Computed values

Bi4Y5Te [No. 87], neutral Y on the Bi site, 30-atom simulation cell, with respect to the elemental phases
functional: HSE
remark: doubtful: it includes the strain energy of another functional's geometry
formation enthalpy: 5.3 eV

Zn8SSe7 [No. 8], neutral missing Se atom (site 3 of 5), 32-atom simulation cell, with respect to the elemental phases
functional: GGA-PBEsol
remark: doubtful: it relaxed to a cell whose proportions differ from the given one's by over 8%
formation enthalpy: 3.5 eV

Zn2HgSeTe2 [No. 1], neutral missing Te atom (site 1 of 4), 24-atom simulation cell, with respect to the elemental phases
functional: PET-OMat-S (machine-learned potential)
formation enthalpy: 1.4 eV

Ir6SrSiAs3 [No. 187], neutral missing Ir atom (10-fold site), 33-atom simulation cell, with respect to the elemental phases
functional: r²SCAN
formation enthalpy: 0.5 eV

InNiRh2B [No. 123], neutral missing In atom, 30-atom simulation cell, with respect to the elemental phases
functional: TM
remark: doubtful: it includes the strain energy of another functional's geometry
formation enthalpy: 4.5 eV

Pd5FeSb [No. 123], neutral Fe on the Pd site (10-fold site), 28-atom simulation cell, with respect to the elemental phases
functional: MACE-MPA-0 (machine-learned potential)
formation enthalpy: 0.8 eV

AgY4 [No. 139], neutral missing Ag atom, Ag-rich case, periodic cell with 25 atoms
functional: MACE-MPA-0 (machine-learned potential)
formation enthalpy: 1.3 eV

Sn2GaAu7Sb2 [No. 139], neutral Ga on the Sb site, 24-atom simulation cell, with respect to the elemental phases
functional: BEEF-vdW
remark: doubtful: it includes the strain energy of another functional's geometry
formation enthalpy: -0.3 eV

IrCr3Hf2 [No. 194], neutral missing Ir atom, 36-atom simulation cell, with respect to the elemental phases
functional: PET-OMAD-S (machine-learned potential)
formation enthalpy: 4.4 eV

Ba4PtPd2 [I-42d], neutral Pt vacancy, 28-atom cell, from the pure elements
functional: GGA-PBEsol
formation enthalpy: 1.2 eV

CuTi10Sb5 [No. 5], neutral missing Ti atom (6-fold site), 32-atom simulation cell, with respect to the elemental phases
functional: HSE
remark: doubtful: it includes the strain energy of another functional's geometry
formation enthalpy: 1.8 eV

La2CoAl8 [P4/mmm], neutral Al vacancy (site 3 of 3), 33-atom cell, from the pure elements
functional: vdW-DF-cx
remark: doubtful: it includes the strain energy of another functional's geometry
formation enthalpy: 2.0 eV